{"formula": "LiFeF3", "sg": "Cmc21", "case": "+2.4% biaxial strain in the (001) plane", "xc": "AM05", "maximum local spin moment [Bohr magnetons]": 3.337}
{"formula": "ordered Cd0.5Hg0.5Te", "sg": "#26", "xc": "DFT (r2SCAN)", "formation energy from the elements [eV/atom]": -0.37}
{"formula": "YScN2", "sg": "#123", "xc": "DFT (PBE)", "softest optical mode frequency at q = 0 (negative if unstable) [cm⁻¹]": -162.1}
{"formula": "CdFeOS", "sg": "R3m", "case": "-1.5% uniaxial strain along [0001]", "xc": "DFT (PBEsol)", "average electron speed at the Fermi level [10⁵ m/s]": 1.796, "spin polarization near the Fermi level [%]": -57.08, "maximum local spin moment [Bohr magnetons]": 3.292, "strain energy Es [meV atom⁻¹]": 0.550, "uniaxial stress (tension positive) [GPa]": -1.029}